According to ωB97M-V//ωB97X-D3(BJ), the gas-phase dissociation SnCl4(NCMe)⁻ (in loosely held pieces) → SnCl3(NCMe) + Cl⁻ (NCMe: acetonitrile) (remark: not checked against measurements) has a dissociation energy at 0 K of 2.47 eV.

At the scalar-relativistic CCSD(T) level, an isolated pair of neutral Ca and Zn atoms (lowest electronic state found, relative to the separate atoms) (remark: not checked against measurements) shows an interaction energy (0.6 Å apart) of 589.3 eV, an interaction energy (0.7 Å apart) of 336.3 eV, an interaction energy (0.8 Å apart) of 206.9 eV, an interaction energy (0.9 Å apart) of 133.9 eV, an interaction energy (1 Å apart) of 88.77 eV and an interaction energy (1.1 Å apart) of 59.46 eV.

According to RPBE, atomic Cl on Co(0001)-(1×1)-H (H in fcc hollows) (coverage 1.19 per nm²) (remark: not checked against measurements) has an adsorption energy (negative if bound) of -1.94 eV and an adsorption energy (against half a free Cl2 molecule) of -0.64 eV.

At the LAK on r2SCAN geometries level, a Zn atom (bonded to 4 O at 1.92 to 2.12 Å) in a-InGaZnO4 at a low density of 5.24 g/cm³ (defect-free, quenched sample 8) (remark: such values missed their lab check; a learned potential made the glass) shows a quadrupole coupling C_Q of ⁶⁷Zn of 37.3 MHz.

At the r2SCAN+rVV10 level, an anatase TiO2 supercell of 16 formula units with 1 Ti replaced by Be and 1 O vacancy (lowest arrangement found, stress-free, space group P1) (remark: not checked against measurements) shows a calculated band gap of 2.70 eV.

According to LAK on r2SCAN geometries, an In atom (bonded to 5 O at 2.07 to 2.21 Å) in In-Ga-Zn oxide (amorphous, 5:1:3 metal atomic ratio) (defect-free, quenched sample 4) (remark: such values missed their lab check, which had only other elements; a learned potential made the glass) has a quadrupole coupling C_Q of ¹¹⁵In of 159 MHz.

At the r2SCAN on r2SCAN+rVV10 geometries level, the adsorbed product of the step H2 → H* + H* (H2 dissociates at a bond to H) on bare Ru(0001) (coverage 0.99 per nm²) (remark: the product may have lower forms) shows a work function with the adsorbate of 5.05 eV.

At the rev-vdW-DF2 level, the elementary step cyclo[C(CH2CH3)(SiCl2)CHCHCHCH]* → C5H4Et* + SiCl2* on IrSi(011) (Si termination, cell axes b < a < c) (remark: not checked against measurements) shows a reaction energy (each species adsorbed separately) of 0.16 eV.

At the r2SCAN+rVV10 level, the etch step (*O)3SiF + ClF3(g) → (*O)2SiF2 + *OClF2 (ClF3 breaking the Si-O back bond) on low-cristobalite SiO2(101) surface with 4.9 F per 100 Å² (1.63 nm² cell) (remark: this method missed its lab check on barriers; a lower path may exist) shows an activation barrier (from the adsorbed state) of 0.78 eV, a transition-state energy (relative to the separated reactants) of 0.41 eV and an overall barrier (largest rise from any state to a later one) of 0.78 eV.

At the RPBE//rev-vdW-DF2 level, the reaction Rh(acac)* + O* → Rh* + CH3C(O)2CHC(CH3)O* on Rh(211) (acac: acetylacetonate) shows an activation barrier from the separately adsorbed reactants of 2.00 eV.

According to LAK + Boltzmann transport with a constant mean free path, NiYGe2 (space group Cmcm, No. 63) (r2SCAN structure, axes a < c < b) (remark: the same calculation in r2SCAN missed its lab check; a component's sign depends on the scattering that is assumed) has an ordinary weak-field Hall coefficient at 295 K (negative if electron-like) (field along a) of 5.53 ×10⁻¹⁰ m³/C, an ordinary weak-field Hall coefficient at 295 K (negative if electron-like) (field along b) of 1.55 ×10⁻¹⁰ m³/C, an ordinary weak-field Hall coefficient at 295 K (negative if electron-like) (field along c) of 0.211 ×10⁻¹⁰ m³/C and an ordinary weak-field Hall coefficient at 295 K (negative if electron-like) (averaged over directions) of 2.43 ×10⁻¹⁰ m³/C.

At the DD-PBE0 on r2SCAN+rVV10 geometries level, a rutile-based superlattice of TiO2 and ZrO2 layered parallel to the (001) plane (3 and 3 cation planes in turn, stress-free, space group Amm2) (remark: not checked against measurements) shows a calculated band gap of 3.77 eV.

At the TASK level, a Si vacancy with added 2 H near the interface of SiO2 on Si(001) (model 3) (3.4 Å into the Si from interface 1) (remark: one site in one model; one charge is only metastable; the same calculation in HSE06 missed its lab check) shows a transition level above valence band of Si (-1/-2) of 1.26 eV.

According to rev-vdW-DF2, Ni(iPr-amd)2 adsorbed on Si-terminated NiSi2(111) (iPr-amd: N,N'-diisopropylacetamidinate) (remark: this method missed its lab check on binding energies) has a harmonic free energy of adsorption at 10 Pa (200 °C) of -1.38 eV, a harmonic free energy of adsorption at 10 Pa (300 °C) of -1.02 eV and a harmonic free energy of adsorption at 10 Pa (400 °C) of -0.66 eV.

At the ωB97X-D3(BJ) level, an intermediate of the gas-phase silylation Ir(acac)(cod) + SiH4 → Ir(SiH3)(cod) + Hacac (singlet, whose only reacting bonds are the old Ir-O and the new Ir-Si; Hacac: acetylacetone (enol), acac: acetylacetonate, cod: 1,5-cyclooctadiene) shows an entropy at 298 K and 1 bar relative to the separated reactants of -148.5 J/(mol K), a Ir-H distance (additional bond between the two reactants) of 1.61 Å, a Ir-H Mayer bond order (additional bond between the two reactants) of 0.82 and a total Hirshfeld charge on the first reactant's atoms of 0.17 e.

According to HSE, an iridium-for-tungsten substitution (Ir_W) in 2H-WSe2 has a distance from the Ir atom to its nearest neighbour, Se (charge +1) of 2.44 Å, a displacement of the Ir atom from the lattice site (charge +1) of 0.30 Å, a distance from the Ir atom to its nearest neighbour, Se (charge 0) of 2.44 Å, a displacement of the Ir atom from the lattice site (charge 0) of 0.31 Å, a distance from the Ir atom to its nearest neighbour, Se (charge -1) of 2.40 Å and a displacement of the Ir atom from the lattice site (charge -1) of 0.64 Å.

At the r2SCAN + Landauer transport level, the fcc Rh(111) / Si-terminated fluorite CoSi2(111) junction (listed from the bottom up, matched at 13:7 surface cells, strained by up to 1.3%, each crystal's close-packed rows turned from the last one's by 5°) (remark: this method missed its lab check on sharp joins of pure metals; an idealized interface; it has moments that may be an artifact) shows a specific resistance of 1.84 fΩ m², a mean electron reflection probability (incident from the lower Rh) of 82.9 %, a mean electron reflection probability (incident from the upper CoSi2) of 54.9 % and a Landauer conductance per area of 0.3735 ×10¹⁵ S/m².

At the r²SCAN level, the Σ5 (210)[001] symmetric tilt CSL boundary in L1₂ Al3Sc with Sc substituted by Zn (substituting on the most compressed Sc site, one solute atom per 1.12 nm²) (remark: not checked against measurements; the solute relaxes over 1 Å off that site) shows a segregation energy from a substitutional site in bulk Al3Sc (negative if bound) of -0.98 eV.

According to r²SCAN, O bound to the Al vacancy in AlNi (space group Pm-3m, No. 221) (O next to 4 Al and 1 Ni, one Ni atom moved from its own site to a site of Al) has a vibrational energy ħω of O in the fixed host (lowest of three modes) of 39 meV, a vibrational energy ħω of O in the fixed host (middle of three modes) of 44 meV and a vibrational energy ħω of O in the fixed host (highest of three modes) of 51 meV.

According to RPBE//r2SCAN+rVV10, the ligand transfer F* + Al(CH3)3 → CH3* + AlF(CH3)2, which hands CH3 to a top Al atom (originally bonded to 3 O and 3 F) on fluorinated α-Al2O3(0001), with 15.3 F per nm² (1.37 nm² cell) (remark: not checked against measurements; a surface atom is also pulled from its site; the product has a lower form) has a reaction energy (from the separated reactants to the separated products) of 1.26 eV and a desorption energy of the gaseous product of 0.65 eV.

According to ωB97M-V without VV10//ωB97X-D3(BJ), gaseous OtBu (name: tert-butoxyl radical) (remark: not checked against measurements) has a mean static electronic polarizability of 8.60 Å³.

According to transition-state theory on HSE06-D3(BJ)//r2SCAN+rVV10 (no better than guessing on published processes), the initial uptake of MoCl5 after the inhibitor trimethoxy(propyl)silane (100 Pa; a full layer wherever it stays) on amorphous Si3N4 bearing 4.3 NH2 and 4.3 NH nm⁻² compared with amorphous SiO2 bearing 4.1 OH nm⁻² (precursor at 10 Pa) (remark: r2SCAN+rVV10 missed its lab check on sticking probabilities; first steps on ideal surfaces, not a film's selectivity; one patch of a glass that a learned potential made; the slab has a lower form; this approach missed its lab check on selectivity; uptake on Si3N4 may be too high; uptake on SiO2 may be too low) has a log10 of the uptake rate on Si3N4 over that on SiO2 (250 °C) of 0.3, a log10 of the uptake rate on Si3N4 over that on SiO2 (400 °C) of 1.1 and a log10 of the uptake rate on Si3N4 over that on SiO2 (550 °C) of 1.6.

At the ωB97M-V/C-PCM//B3LYP-D4 level, the aqueous oxidation of the Ge-H bond of Ge(SiH3)2F-H (a cluster model of SiGe) by peracetic acid (3 further explicit waters, etchant at 1 mol/L, multistep oxidation) (remark: this method missed its lab check; no saddle was found, so a constrained structure stands in for it) shows a Gibbs energy of the first transition state relative to the separated reactants (Ge-O forms, 25 °C) of 36.0 kJ/mol.

At the ωB97M-V/C-PCM//B3LYP-D4 level, Sn-O bond breaking by HF2⁻(aq) in SnO2 modeled as a Sn(OH)3-OSn(OH)3 cluster (no further explicit waters, etchant at 1 mol/L, a path on which the metal first binds the new group) (remark: this method missed its lab check; includes the metal's uptake of water; the metal may hold too few waters; with so few waters the separated reactants lie too high, so the etchant seems too reactive; forms with a further bridge, which can be much lower, were left out) shows a Gibbs energy of the reactant complex relative to the separated reactants (25 °C) of -16.8 kJ/mol, a Gibbs energy of the first transition state relative to the separated reactants (Sn-F forms and H transfer, 25 °C) of -14.6 kJ/mol, a Gibbs energy of the intermediate relative to the separated reactants (with the bond whole and a new group other than water on the metal, 25 °C) of -69.3 kJ/mol, a Gibbs energy of the second transition state relative to the separated reactants (Sn-O breaks and H transfer, 25 °C) of 10.4 kJ/mol and a Gibbs energy of the product complex relative to the separated reactants (25 °C) of -83.5 kJ/mol.

According to dielectric-dependent range-separated hybrid r2SCAN, selenium ad-atom on a free-standing InSe sheet one layer thick (remark: the same atoms are lower as another defect; a charge is only barely stable; such values missed their lab check) has a transition level above valence band (0/-1) of 3.15 eV, a transition level below conduction band (0/-1) of 0.03 eV and a transition level relative to the vacuum level (0/-1) of -3.80 eV.

According to r2SCAN+rVV10, 4-atom W cluster on clean Si(100), p(2×2) asymmetric-dimer reconstruction (lowest heaped or upright form) (remark: an atom lies within the surface) has a shortest W-W distance within the cluster of 2.39 Å, a shortest distance to a surface Si atom of 2.43 Å, a net Hirshfeld spin moment on the cluster of 0.0 μB and an adhesion energy against the free cluster frozen in this shape (positive if bound) of 12.70 eV.

At the r2SCAN+rVV10 level, charge-compensated Be-doped tetragonal HfO2 (P42/nmc) with Be on 3.12% of cation sites and vacancies on 1.56% of O sites (stress-free, one quasi-random Hf31BeO63 cell) (remark: the tetragonal cell is distorted, and is tetragonal only on average) shows an effective coordination number of Be of 3.8, a mean bond length of Be of 1.660 Å, an effective coordination number of Hf of 6.5, a mean bond length of Hf of 2.127 Å, an effective coordination number of O of 3.2 and a mean bond length of O of 2.103 Å.

According to CCSD(T)//ωB97X-D3(BJ), the gas-phase EI fragmentation pathway V(NH2)2 + e⁻ → [V(NH2)]⁺ + NH2 + 2e⁻ (remark: not checked against measurements) has a thermochemical threshold energy at 0 K of 10.46 eV.

According to r2SCAN+rVV10, the reaction Al(CH3)3(g) → Al(CH3)2* + CH3* (dissociative adsorption; Al(CH3)2 goes to the As atom and CH3 to the In atom) at two bonded surface atoms (bare In and bare As) on clean InAs(110) (1.57 nm² cell) has a Al-As distance at the transition state (a bond that the reaction forms) of 2.42 Å, a C-In distance at the transition state (a bond that the reaction forms) of 2.22 Å, a Al-C distance at the transition state (a bond that the reaction breaks) of 2.83 Å and a lower bound on the transition state's imaginary frequency of 61 cm-1.

At the r2SCAN+rVV10 level, the etch step (*Ge)2(*SiF)GeF + H(g) → (*Ge)(*SiF)GeHF + *Ge• (H• breaking the Ge-Ge back bond) on Si0.5Ge0.5(100)(2×1) with one F per dimer atom (1.22 nm² cell) (remark: its electronic state is in doubt; one random arrangement of the alloy) shows a zero-point correction to the reaction energy (from the separated reactants to the product) of 0.19 eV.

At the rev-vdW-DF2 level, CH4 adsorbed on bare Ni(111) (coverage 1.20 per nm², intact) (remark: the same calculation in r2SCAN+rVV10 missed its lab check) shows an adsorption energy (negative if bound) of -0.13 eV.

At the GGA-PBEsol level, a 3-atom W cluster on Ir(111) (lowest form found, unreacted with the surface) (remark: the same calculation in r2SCAN+rVV10 missed its lab check) shows a binding energy per atom against isolated adatoms (positive if bound) of 0.30 eV, an energy to detach one atom as an isolated adatom of 1.16 eV, an energy per atom relative to the bulk metal of 1.43 eV and a binding energy per atom against free atoms (positive if bound) of 7.71 eV.